{"formula": "ordered Ga0.75Al0.25N", "sg": "I-42m, No. 121", "xc": "PBEsol", "lowest Γ-point phonon frequency excluding acoustic modes (imaginary reported as negative) [cm^-1]": 201.7}
{"formula": "ordered In0.75Ga0.25As0.75Sb0.25", "sg": "Pm, No. 6", "xc": "r2SCAN", "lowest Γ-point phonon frequency excluding acoustic modes (imaginary reported as negative) [cm^-1]": 36.13}